Compound & Space group & Functional & Elastic modulus C$_{33}$ [GPa] & Elastic modulus C$_{44}$ [GPa] & ν$_{H}$ & Longitudinal wave speed c$_{L}$ in a polycrystal [km s⁻¹] & v$_{t}$ (polycrystal) [km s⁻¹] & Elastic Debye temperature θ$_{D}$ [K] \\
\hline
CsRbWO4 & I-4 & HSE06 & 16.25 & 2.05 & 0.415 & 2.333 & 0.890 & 95.20 \\